Computed values

MACE-MPA-0 (machine-learned potential) gives Cu3AgCd2Si2Se4Te4 [C2] a frequency of the lowest Γ-point optical mode (negative values denote imaginary frequencies) of 29.32 cm⁻¹. rev-vdW-DF2 predicts that Mn2GeBr6 [P-31m] has a frequency of the lowest Γ-point optical mode (negative values denote imaginary frequencies) of 49.43 cm⁻¹. DFT-PBEsol gives NiAs-type TiSe [P63/mmc] a frequency of the lowest Γ-point optical mode (negative values denote imaginary frequencies) of 174.8 cm⁻¹. PET-OMat-S (machine-learned potential) predicts that Pt4Ni3PdAu4In4 [I4mm] has a frequency of the lowest Γ-point optical mode (negative values denote imaginary frequencies) of 46.85 cm⁻¹. MACE-MPA-0 (machine-learned potential) gives Hf3PdCu2Zn3 [P-62m] a frequency of the lowest Γ-point optical mode (negative values denote imaginary frequencies) of 69.20 cm⁻¹. DFT-PBEsol predicts that Li2MgCdAs2 [P-4m2] has a frequency of the lowest Γ-point optical mode (negative values denote imaginary frequencies) of 81.89 cm⁻¹. SOGGA predicts that NbCu2Al [Fm-3m] has a frequency of the lowest Γ-point optical mode (negative values denote imaginary frequencies) of 148.3 cm⁻¹. MACE-MPA-0 (machine-learned potential) gives Ca3Hf2S7 [I4/mmm] a frequency of the lowest Γ-point optical mode (negative values denote imaginary frequencies) of -129.4 cm⁻¹. MACE-MPA-0+D3(BJ) (machine-learned potential) gives CuSiAsS [R3m] a frequency of the lowest Γ-point optical mode (negative values denote imaginary frequencies) of 77.62 cm⁻¹. rVV10 gives methane [I-43m] (at 1.5 GPa) a frequency of the lowest Γ-point optical mode (negative values denote imaginary frequencies) of 215.4 cm⁻¹. DFT-PBEsol gives LaLuAl2O6 [P4/mmm] a frequency of the lowest Γ-point optical mode (negative values denote imaginary frequencies) of -185.4 cm⁻¹, an average high-frequency dielectric constant of 4.796, a static refractive index n(0) averaged over directions of 2.190 and a ne − no of 0.000. MACE-MPA-0 (machine-learned potential) gives Pd2AuBi4 [R-3m] a frequency of the lowest Γ-point optical mode (negative values denote imaginary frequencies) of 36.11 cm⁻¹. MACE-MPA-0 (machine-learned potential) gives NaBaPbNbO6 [F-43m] a frequency of the lowest Γ-point optical mode (negative values denote imaginary frequencies) of -111.4 cm⁻¹. DFT-PBEsol predicts that ordered TaSb0.5As0.25P0.25 [P-3m1] has a frequency of the lowest Γ-point optical mode (negative values denote imaginary frequencies) of 69.92 cm⁻¹. PET-MAD-S 1.6 (machine-learned potential) predicts that Pb6CdSTe6 [R3m] has a frequency of the lowest Γ-point optical mode (negative values denote imaginary frequencies) of 21.07 cm⁻¹. DFT-HSE06 predicts that Pd4InSn2Sb [Pmm2] has a frequency of the lowest Γ-point optical mode (negative values denote imaginary frequencies) of 36.48 cm⁻¹.